## ordered Ba2SiTe2.5Se1.5(001) (P1), terminated by Ba over Te
r²SCAN+rVV10 results
surface energy γ̄ (mean of top and bottom surfaces): 0.43 J m-2
directionally averaged mean tensile surface stress f: 0.3 N/m